{"compound": "copper titanium antimonide CuTi2Sb3", "space_group": "P-4m2, no. 115", "system": "point defect Sn(Sb) (5-fold site), on 1 of 12 sublattice sites", "method": "LDA", "remark": "doubtful: it includes the strain energy of another functional's geometry", "substitution energy [eV]": 0.60}
{"compound": "FePTe(001) slab", "space_group": "P21/c, no. 14", "system": "5.5 Å thin film", "method": "HSE06", "work function [eV]": 4.53}
{"compound": "lithium silver mercury bromide LiAgHgBr4", "space_group": "I-4, no. 82", "method": "PBEsol", "static dielectric constant": 8.4}
{"compound": "TiAu2", "space_group": "I4/mmm", "system": "Mg substituting for Au, 1 in 18", "method": "r2SCAN", "density of states within about 0.4 eV of the Fermi level [states/eV per atom]": 0.561, "spin polarisation near the Fermi level [%]": 45.89, "net spin moment of the cell [μB]": 5.607, "largest spin moment on one atom [μB]": 0.607}
{"compound": "Ag4Cu", "space_group": "P4/nmm", "method": "HSE06", "remark": "doubtful: it includes the strain energy of another functional's geometry", "formation energy [eV/atom]": 0.05}
{"compound": "Pt3In intermetallic", "space_group": "I4/mmm, no. 139", "system": "(100) surface, 4.1 Å thin film", "method": "r2SCAN", "surface energy [J/m2]": 1.60}
{"compound": "Ru2Ni2Cu intermetallic", "space_group": "I4/mmm, no. 139", "system": "(110) surface, 3.7 Å thin film", "method": "HSE06", "work function [eV]": 4.80}
{"compound": "NbRh", "space_group": "Pmma", "system": "Cr substituting for Nb (site 1 of 2), 1 in 12", "method": "HSE06", "substitution energy [eV]": 0.65}
{"compound": "Sc4RuZnGa2 intermetallic", "space_group": "R-3m, no. 166", "method": "r2SCAN", "density of states within about 0.2 eV of the Fermi level [states/eV per atom]": 0.443}
{"compound": "SnWMoSe3S3", "space_group": "Cm", "method": "LDA", "remark": "doubtful: it includes the strain energy of another functional's geometry", "energy of mixing from SnWMoS6 and SnWMoSe6 in the Cm structure [meV/atom]": 5.384}
{"compound": "Ga5N2P2As", "space_group": "Imm2", "system": "(100) surface, 5.5 Å film", "method": "HISS", "remark": "doubtful: it includes the strain energy of another functional's geometry", "surface energy [J/m2]": 1.05}
{"compound": "CsO3Cl(11-20) slab", "space_group": "R3m, no. 160", "system": "9.5 Å thin film", "method": "r2SCAN", "mean distance to the nearest neighbour [Å]": 1.826, "distance between the film's outermost nuclei [Å]": 8.612, "shortest distance between two atoms [Å]": 1.483}
{"compound": "MgNiIn intermetallic", "space_group": "Pnma, no. 62", "system": "(010) surface, 6.4 Å thin film", "method": "HSE06", "theoretical band gap [eV]": 0.00}
{"compound": "WPt9Cu2 intermetallic", "space_group": "P4/mmm, no. 123", "system": "neutral point defect Cu(Pt) (site 3 of 4), supercell size: 48 atoms", "method": "HISS", "density of states within about 0.4 eV of the Fermi level [states/eV per atom]": 0.548}
{"compound": "zirconium tin selenide ZrSnSe4", "space_group": "P21/m, no. 11", "system": "sheet, 2 ML", "method": "HSE06+D3", "ionization potential [eV]": 6.43}
{"compound": "cadmium mercury telluride Cd3HgTe4", "space_group": "Amm2, no. 38", "method": "WC", "remark": "doubtful: it includes the strain energy of another functional's geometry", "formation energy [eV/atom]": -0.26}
{"compound": "TaMoRuCoRh4", "space_group": "Amm2, no. 38", "method": "SOGGA", "volume [Å³/atom]": 13.5}
{"compound": "RhPd2In6 intermetallic", "space_group": "P-3m1, no. 164", "system": "(11-20) surface, 6.7 Å thin film", "method": "MGGAC", "remark": "doubtful", "density of states within about 0.2 eV of the Fermi level [states/eV per atom]": 0.494}
{"compound": "InGa3P3As(11-20) slab", "space_group": "R3m, no. 160", "system": "5.9 Å thin film", "method": "r2SCAN", "ionization potential [eV]": 5.51}
{"compound": "indium gallium aluminum antimonide In2Ga3AlSb6", "space_group": "Pm, no. 6", "system": "neutral point defect Sb(i), 24-atom simulation cell, with respect to the elemental phases", "method": "r²SCAN+SOC", "remark": "doubtful: it includes the strain energy of another functional's geometry", "formation energy [eV]": 3.34}
{"compound": "PtPd5GeSi2(010) slab", "space_group": "Amm2, no. 38", "system": "11.2 Å thin film", "method": "r2SCAN", "work function [eV]": 4.61}
{"compound": "Na2AgCl3", "space_group": "Immm", "method": "HSE06", "volume [Å³/atom]": 22.3}
{"compound": "Ti5In11 intermetallic", "space_group": "P4mm, no. 99", "system": "point defect Hg(In) (site 1 of 7), on 1 of 22 sublattice sites", "method": "PBEsol", "substitution energy [eV]": 0.08}
{"compound": "chalcopyrite CuBSe2", "space_group": "I-42d, no. 122", "system": "point defect In(Cu), on 1 of 10 sublattice sites", "method": "GAM", "remark": "doubtful: it includes the strain energy of another functional's geometry", "substitution energy [eV]": 2.20}
{"compound": "Co3Pt5", "space_group": "Cmmm", "system": "neutral Co vacancy (next to 2 Co and 10 Pt), 32-atom cell, Co-rich", "method": "PET-OMat-S (machine-learned potential)", "formation energy [eV]": 0.96}
{"compound": "Nb4Pt intermetallic", "space_group": "C2/m, no. 12", "system": "(001) surface, 8.2 Å thin film", "method": "r2SCAN", "mean distance to the nearest neighbour [Å]": 2.686, "distance between the film's outermost nuclei [Å]": 7.265, "shortest distance between two atoms [Å]": 2.561}
{"compound": "α-tin", "space_group": "Fd-3m, no. 227", "system": "point defect Ir(Sn), on 1 of 32 sublattice sites", "method": "PBEsol", "density of states within about 0.4 eV of the Fermi level [states/eV per atom]": 0.233}
{"compound": "Sc3RuCo2Sn3 intermetallic", "space_group": "P-62m, no. 189", "method": "PBEsol", "lattice constant a [Å]": 7.391, "lattice constant c [Å]": 3.301, "density [g/cm³]": 7.551, "mean distance to the nearest neighbour [Å]": 2.708, "shortest distance between two atoms [Å]": 2.641}
{"compound": "Ta2Mo5 intermetallic", "space_group": "R-3m, no. 166", "method": "MACE-MPA-0 (machine-learned potential)", "shear modulus (Hill average) [GPa]": 111.2, "Young's modulus (Hill average) [GPa]": 297.7, "elastic constant C11 [GPa]": 447.5, "elastic constant C12 [GPa]": 224.0, "elastic constant C13 [GPa]": 250.1, "elastic constant C33 [GPa]": 418.2}
{"compound": "MnPt2Cu6 intermetallic", "space_group": "C2/m, no. 12", "system": "(100) surface, 10.5 Å thin film", "method": "HSE06", "remark": "not the ground state", "theoretical band gap [eV]": 0.00}
{"compound": "Ag5PdAl9 intermetallic", "space_group": "R3, no. 146", "method": "HSE03+SOC", "density of states within about 0.4 eV of the Fermi level [states/eV per atom]": 0.242}
{"compound": "CaY3Pt8", "space_group": "P3m1", "system": "neutral Y vacancy (next to 12 Pt and 4 Y), 36-atom cell, from the pure elements", "method": "PBEsol", "formation energy [eV]": 2.77}